First-principles data

At the r²SCAN+rVV10 level, a gain peak (mostly the O-H stretch of weakly hydrogen-bonded OH bonded to Si; the higher in wavenumber of 2 such) in the infrared difference spectrum (after less before, reacting groups only, field normal to the surface, 20 cm-1 line width) of the step In-O-H* + HfCl4 → In-O-HfCl3* + HCl (earlier: InMe3 binds at O-H and loses Me as CH4, then H2O replaces the grafted group's Me with OH, releasing CH4 (twice)) on α-cristobalite SiO2(101) with 4.9 single silanols per nm² (1.6 nm² cell) (remark: such values missed their lab check in r2SCAN+rVV10; the product may have lower forms) shows a harmonic frequency ω of 3779 1/cm.
According to rev-vdW-DF2, RuH₂(PF₃)₄* → RuH₂(PF₃)₃* + PF₃* on Al-terminated RuAl(100) with 14.9 preadsorbed Al atoms/nm² (slab area 1.61 × 10⁻¹⁴ cm² per cell) (remark: this method missed its lab check on clean surfaces' barriers; the layer is metastable) has an activation energy from the adsorbed reactant of 0.66 eV and a TS energy vs. gas-phase reactant of 0.03 eV.
At the harmonic transition-state theory on r²SCAN+rVV10//rev-vdW-DF2 level, the formation of 2 NH₂* from N₂H₄* on Mo(321) at a precoverage of 9.0 CO nm⁻² (slab area 1.11 × 10⁻¹⁴ cm² per cell) (remark: the same calculation in rev-vdW-DF2 missed its lab check on clean surfaces' barriers; the layer rearranges into a lower form than its reference; the layer has a lower arrangement that the search missed; counts from the reactant's rearranged layer; the search may have missed a lower arrangement of the layer) shows a log10 of the forward rate constant in s⁻¹ at 200 °C of 8.8, a log10 of the forward rate constant in s⁻¹ at 300 °C of 9.7 and a log10 of the forward rate constant in s⁻¹ at 400 °C of 10.3.
According to HSE06 ΔSCF on r²SCAN geometries, the metal atom (of those within 4 Å) whose 1s level changes most at an O vacancy (charge +2) in amorphous indium gallium zinc oxide with an atomic ratio of In:Ga:Zn = 2:1:2 (remark: not checked against measurements; a learned potential made the glass; without the cell's charged background, about 0.2 eV higher per unit of positive charge; some sites include a lasting rearrangement of the glass) has an avg. ΔBE(In 3d) (6 sites bonded to 4 O, vs. mean In BE of the defect-free film) of 0.77 eV, an avg. ΔBE(In 3d) (6 sites bonded to 5 O, vs. mean In BE of the defect-free film) of 0.49 eV, an avg. ΔBE(In 3d) (3 sites bonded to 6 O, vs. mean In BE of the defect-free film) of 0.50 eV, a Zn 2p ⟨ΔE_b⟩ over 12 Zn sites (zero at the mean Zn binding energy of the film without defects) of 0.34 eV, a lowest Zn 2p binding energy shift among 12 Zn sites with respect to the Zn average in the defect-free film of -0.96 eV and a Zn 2p core-level shift (CLS) from the mean Zn 2p BE of the defect-free film, maximum across the 12 sites that are Zn of 1.25 eV.